Calculated properties

| formula | space group | method | reflectance (450 nm) [%] | reflectance (550 nm) [%] | reflectance (633 nm) [%] | reflectance (650 nm) [%] |
|---|---|---|---|---|---|---|
| Ru2Tm5 | C2/c | r2SCAN meta-GGA | 54 | 53 | 52 | 53 |